Computed values

BaIrTe [P-6m2] by DFT-PBEsol => mean atomic volume 27.8 A^3/atom
Co2CdGe2 [C2/m] by DFT (LDA) => mean atomic volume 14.4 A^3/atom
TaNbVN3 [Cm] by r2SCAN+SOC => mean atomic volume 10.1 A^3/atom
InBNAs [R3m] by DFT (LDA) => mean atomic volume 14.0 A^3/atom
Ga2NP [P3m1] by PET-MAD-S 1.6 (machine-learned potential) => mean atomic volume 15.5 A^3/atom
ordered Cd0.25Hg0.75S0.25Te0.75 [Amm2], under biaxial strain of +1.6% in the (001) plane by r2SCAN+D4 => mean atomic volume 32.7 A^3/atom
Ti3Ag2Ga [P4/mmm] by r2SCAN+SOC => mean atomic volume 16.3 A^3/atom
In2AsSb [Pmm2] by DFT-PBEsol => mean atomic volume 31.3 A^3/atom